Calculated properties

* Al2O2Se (space group I4/mmm): MACE-MPA-0 (machine-learned potential) (remark: without LO-TO splitting) highest optical phonon frequency at Γ 655 1/cm
* HfZr3O8 (space group P-4m2), -3% biaxial strain in the (001) plane: PBE (remark: doubtful) harmonic average of the effective mass of holes over crystal directions 1.206 m_e, strain energy 37.08 meV/atom